r2SCAN with HSE06 band edges gives a S-on-Cd antisite (S_Cd) in Cd₃BeS₄ in P4̄3m (remark: further charges may be stable) a ZPL (h⁺ capture at q = -2) of 1.86 eV, an E_rel (h⁺ capture at q = -2) of 0.54 eV, an E_em (radiative h⁺ capture, initial charge -2) of 1.33 eV and a PL FWHM (300 K, hole capture, initial charge -2) of 0.41 eV.

r2SCAN+rVV10 gives the (101̄) surface plane of PbSe₃ in P2₁/m (Se-terminated, with Se and Pb beneath) a mean tensile surface stress (τ_11 + τ_22)/2 of 0.1 N/m.

r2SCAN meta-GGA predicts that a S–Ga defect pair (S_O–Gaᵢ) in β-Ga₂O₃ in C2/m (remark: S_O–Ga_i(+3) may not be converged) has a binding energy (positive if bound) for S_O× + Gaᵢ••• -> (S_O-Gaᵢ)••• of 0.36 eV.

r2SCAN with HSE06 band edges gives a Hg vacancy defect (Vac_Hg) in MgHgZn₂S₄ in I4̄2m (in the growth that favours it most) (remark: further charges may be stable) an E_form at the VBM (q = +4) of 1.55 eV, an E_form at the VBM (q = +2) of 1.28 eV, an E_form at the VBM (q = 0) of 2.50 eV, an E_form at the VBM (q = -1) of 3.23 eV and an E_form at the VBM (q = -2) of 4.56 eV.

r2SCAN meta-GGA predicts that Ni₃O₄ in Fd3̄m has a nearest-neighbour Ni–O distance of 1.87 angstrom.

r2SCAN+rVV10 gives HfTa₂Te₆ in C2/m a theoretical band gap of the monolayer of 0.00 eV.

r2SCAN meta-GGA predicts that the (130) surface plane of Cu₂Se₃ in Fdd2 (Cu-terminated, with Se beneath) has an E_surf of 0.30 J/m2.

r2SCAN+rVV10 with HSE06 band edges predicts that a Cs-on-Cd antisite (Cs_Cd) in CsHoCdTe₃ in Cmcm (remark: 4f levels left out) has a (+1/0) thermodynamic transition level above the valence band edge of 0.41 eV and a (+1/0) thermodynamic transition level below the conduction band edge of 1.79 eV.